TiSi in Cmmm, +2.25% biaxial strain in the (001) plane
functional: RPBE
minimum optical phonon frequency ω_min at the Γ point (imaginary modes negative): 120.8 cm^-1

defect chalcopyrite Al2ZnSe4, [001] axis strained uniaxially by -1%
functional: DFT-PBE
minimum optical phonon frequency ω_min at the Γ point (imaginary modes negative): 80.48 cm^-1

trigonal Ga2InNAs2 in #156
functional: DFT-r2SCAN
minimum optical phonon frequency ω_min at the Γ point (imaginary modes negative): 45.21 cm^-1

Al2S3 in R-3c
functional: DFT-PBE
minimum optical phonon frequency ω_min at the Γ point (imaginary modes negative): 164.1 cm^-1